DFT results

Ta2SnO6 in C2/m, electron transport / HSE06+SOC / Seebeck coefficient at 300 K and a carrier concentration of 1e+18 cm⁻³: -589 μV/K / Seebeck coefficient at 300 K and a carrier concentration of 1e+19 cm⁻³: -392 μV/K / Seebeck coefficient at 300 K and a carrier concentration of 1e+20 cm⁻³: -208 μV/K / Seebeck coefficient at 300 K and a carrier concentration of 1e+21 cm⁻³: -62 μV/K
Al2Cu2SeS3 in C2, p-type transport / HSE06+SOC / Seebeck coefficient at 300 K and a carrier concentration of 1e+18 cm⁻³: 515 μV/K / Seebeck coefficient at 300 K and a carrier concentration of 1e+19 cm⁻³: 322 μV/K / Seebeck coefficient at 300 K and a carrier concentration of 1e+20 cm⁻³: 163 μV/K / Seebeck coefficient at 300 K and a carrier concentration of 1e+21 cm⁻³: 87 μV/K
RbSb4F13 in I4/m, p-type transport / r2SCAN+SOC (remark: The holes are so heavy that they may hop rather than move in bands, which the calculation assumes) / Seebeck coefficient at 300 K and a carrier concentration of 1e+18 cm⁻³: 746 μV/K / Seebeck coefficient at 300 K and a carrier concentration of 1e+19 cm⁻³: 547 μV/K / Seebeck coefficient at 300 K and a carrier concentration of 1e+20 cm⁻³: 349 μV/K / Seebeck coefficient at 300 K and a carrier concentration of 1e+21 cm⁻³: 155 μV/K
SrBe3O4 in P-62c, holes / HSE06+SOC / Seebeck coefficient at 300 K and a carrier concentration of 1e+18 cm⁻³: 637 μV/K / Seebeck coefficient at 300 K and a carrier concentration of 1e+19 cm⁻³: 440 μV/K / Seebeck coefficient at 300 K and a carrier concentration of 1e+20 cm⁻³: 252 μV/K / Seebeck coefficient at 300 K and a carrier concentration of 1e+21 cm⁻³: 112 μV/K
Cd2MgS3 in Imm2, p-type transport / r2SCAN+SOC / Seebeck coefficient at 300 K and a carrier concentration of 1e+18 cm⁻³: 570 μV/K / Seebeck coefficient at 300 K and a carrier concentration of 1e+19 cm⁻³: 376 μV/K / Seebeck coefficient at 300 K and a carrier concentration of 1e+20 cm⁻³: 206 μV/K / Seebeck coefficient at 300 K and a carrier concentration of 1e+21 cm⁻³: 87 μV/K
Ag2TeF6 in P4_2/mnm, electron transport / r2SCAN+SOC / Seebeck coefficient at 300 K and a carrier concentration of 1e+18 cm⁻³: -694 μV/K / Seebeck coefficient at 300 K and a carrier concentration of 1e+19 cm⁻³: -496 μV/K / Seebeck coefficient at 300 K and a carrier concentration of 1e+20 cm⁻³: -299 μV/K / Seebeck coefficient at 300 K and a carrier concentration of 1e+21 cm⁻³: -110 μV/K
Zn5Se4S in P3m1, electrons / r2SCAN+SOC / Seebeck coefficient at 300 K and a carrier concentration of 1e+18 cm⁻³: -253 μV/K / Seebeck coefficient at 300 K and a carrier concentration of 1e+19 cm⁻³: -88 μV/K / Seebeck coefficient at 300 K and a carrier concentration of 1e+20 cm⁻³: -28 μV/K
SnZnAsP in Cc, p-type transport / r2SCAN+SOC (remark: The undoped crystal's own electrons and holes change the coefficient by 10 μV/K or more up to 10¹⁸ per cm³ at 900 K, and the second set's often at heavier doping and lower temperature too. Those values hang on the gap, and on giving electrons and holes the same relaxation time. r2SCAN usually makes a gap too narrow. HSE06 gives these bands a gap of 1.14 eV) / Seebeck coefficient at 300 K and a carrier concentration of 1e+18 cm⁻³: 417 μV/K / Seebeck coefficient at 300 K and a carrier concentration of 1e+19 cm⁻³: 239 μV/K / Seebeck coefficient at 300 K and a carrier concentration of 1e+20 cm⁻³: 113 μV/K / Seebeck coefficient at 300 K and a carrier concentration of 1e+21 cm⁻³: 42 μV/K
Sn2ZnBaF8 in P-1, p-type transport / HSE06+SOC / Seebeck coefficient at 300 K and a carrier concentration of 1e+18 cm⁻³: 645 μV/K / Seebeck coefficient at 300 K and a carrier concentration of 1e+19 cm⁻³: 447 μV/K / Seebeck coefficient at 300 K and a carrier concentration of 1e+20 cm⁻³: 252 μV/K / Seebeck coefficient at 300 K and a carrier concentration of 1e+21 cm⁻³: 76 μV/K
α-silver aluminate, electron transport / HSE06+SOC / Seebeck coefficient at 300 K and a carrier concentration of 1e+18 cm⁻³: -438 μV/K / Seebeck coefficient at 300 K and a carrier concentration of 1e+19 cm⁻³: -246 μV/K / Seebeck coefficient at 300 K and a carrier concentration of 1e+20 cm⁻³: -89 μV/K / Seebeck coefficient at 300 K and a carrier concentration of 1e+21 cm⁻³: -24 μV/K
lithium triniobate in Cmcm, electron transport / r2SCAN+SOC / Seebeck coefficient at 300 K and a carrier concentration of 1e+18 cm⁻³: -575 μV/K / Seebeck coefficient at 300 K and a carrier concentration of 1e+19 cm⁻³: -378 μV/K / Seebeck coefficient at 300 K and a carrier concentration of 1e+20 cm⁻³: -189 μV/K / Seebeck coefficient at 300 K and a carrier concentration of 1e+21 cm⁻³: -43 μV/K
ScCuBaS3 in Cmcm, electron transport / r2SCAN+SOC (remark: The undoped crystal's own electrons and holes change the coefficient by 10 μV/K or more up to 10¹⁸ per cm³ at 900 K, and the second set's often at heavier doping and lower temperature too. Those values hang on the gap, and on giving electrons and holes the same relaxation time. r2SCAN usually makes a gap too narrow. HSE06 gives these bands a gap of 1.76 eV) / Seebeck coefficient at 300 K and a carrier concentration of 1e+18 cm⁻³: -468 μV/K / Seebeck coefficient at 300 K and a carrier concentration of 1e+19 cm⁻³: -273 μV/K / Seebeck coefficient at 300 K and a carrier concentration of 1e+20 cm⁻³: -107 μV/K / Seebeck coefficient at 300 K and a carrier concentration of 1e+21 cm⁻³: -29 μV/K
Tl2GeS3 in P-1, electron transport / HSE06+SOC / Seebeck coefficient at 300 K and a carrier concentration of 1e+18 cm⁻³: -483 μV/K / Seebeck coefficient at 300 K and a carrier concentration of 1e+19 cm⁻³: -291 μV/K / Seebeck coefficient at 300 K and a carrier concentration of 1e+20 cm⁻³: -142 μV/K / Seebeck coefficient at 300 K and a carrier concentration of 1e+21 cm⁻³: -62 μV/K
BaZr(AsO4)2 in C2/m, electrons / HSE06+SOC / Seebeck coefficient at 300 K and a carrier concentration of 1e+18 cm⁻³: -568 μV/K / Seebeck coefficient at 300 K and a carrier concentration of 1e+19 cm⁻³: -370 μV/K / Seebeck coefficient at 300 K and a carrier concentration of 1e+20 cm⁻³: -173 μV/K / Seebeck coefficient at 300 K and a carrier concentration of 1e+21 cm⁻³: -28 μV/K
Sr7H12Cl2 in P-6, electrons / HSE06+SOC / Seebeck coefficient at 300 K and a carrier concentration of 1e+18 cm⁻³: -685 μV/K / Seebeck coefficient at 300 K and a carrier concentration of 1e+19 cm⁻³: -487 μV/K / Seebeck coefficient at 300 K and a carrier concentration of 1e+20 cm⁻³: -291 μV/K / Seebeck coefficient at 300 K and a carrier concentration of 1e+21 cm⁻³: -117 μV/K
RuTaAs in F-43m, p-type transport / r2SCAN+SOC (remark: The undoped crystal's own electrons and holes change the coefficient by 10 μV/K or more up to 10¹⁹ per cm³ at 900 K, and the second set's often at heavier doping and lower temperature too. Those values hang on the gap, and on giving electrons and holes the same relaxation time. r2SCAN usually makes a gap too narrow. HSE06 gives these bands a gap of 1.32 eV) / Seebeck coefficient at 300 K and a carrier concentration of 1e+18 cm⁻³: 577 μV/K / Seebeck coefficient at 300 K and a carrier concentration of 1e+19 cm⁻³: 381 μV/K / Seebeck coefficient at 300 K and a carrier concentration of 1e+20 cm⁻³: 199 μV/K / Seebeck coefficient at 300 K and a carrier concentration of 1e+21 cm⁻³: 76 μV/K